Calculated properties

According to PBEsol ΔSCF on r2SCAN+rVV10 geometries, a surface Al atom (bonded to F and 4 O, and to C of the adsorbate; 1.7 Å below the adsorbate-free surface's top heavy atom) beside intact adsorbed Pt(MeCp)Me3 on amorphous Al2O3 surface at a coverage of 7.2 F atoms per nm² (coverage 0.90 per nm²) (remark: its lab check passed, but had no case like this; one small patch, and a learned potential made the glass; the surface is metastable, as it has a lower form; its calibration, in a metal, may not carry over) has an Al 2p3/2 core ionization energy (relative to the vacuum level of the surface with no adsorbate, calibrated using one experimental peak) of 81.07 eV.
At the PBEsol ΔSCF on r2SCAN+rVV10 geometries level, a surface Al atom (bonded to 6 Al, and to F of the adsorbate; 0.4 Å above the adsorbate-free surface's top heavy atom) beside intact adsorbed WF6 on bare Al(111) (coverage 0.91 per nm²) (remark: its lab check passed, but had no case like this; partly dissociated, with a bond stretched by over 18%; at best metastable, as a reacted form is lower) shows an Al 2p3/2 binding energy (referenced to the Fermi level, calibrated to one measured line) of 73.22 eV and an aluminum 2p3/2 core-electron binding energy shift (ΔCEBE) from the same level in the substrate of 0.57 eV.
At the PBEsol ΔSCF on r2SCAN+rVV10 geometries level, a surface Al atom (bonded to 3 N, and to N of the adsorbate; 0.1 Å above the adsorbate-free surface's top heavy atom; one of 3 alike) beside reacted ZrCp(NMe2)3 (split into C9H17N2Zr (on Al and N) and C2H6N (on Al)) on clean (10-10)-oriented AlN surface (coverage 0.59 per nm²) (remark: its lab check passed, but had no case like this; its calibration, in a metal, may not carry over; other products may be lower) shows an Al 2p3/2 core ionization energy (relative to the vacuum level of the surface with no adsorbate, calibrated using one experimental peak) of 77.49 eV.